Computed values

| formula | symmetry | case | method | remark | spin-up minus spin-down electron count in the atom's Voronoi cell [electrons] |
|---|---|---|---|---|---|
| diamond cubic Si | - | Mn substitutional (MnSi), charge 0, spin 3/2, about C3v symmetry, nucleus: Si with 4 Si at 2.33 to 2.36 Å, 3.96 Å from the atom with the most spin, mean of 3 alike | r²SCAN on HSE06 geometries | may be spin-contaminated | 0.016 |
| 4H-SiC | P63mc | O on C's site next to P on Si's site, 4H polytype, charge +2, spin 1/2, on the hexagonal site of C and the quasi-cubic site of Si, about Cs symmetry, nucleus: P with 3 C at 1.78 to 1.79 Å, part of the defect and with the most spin | DD-PBE0 on HSE06 geometries | - | 0.483 |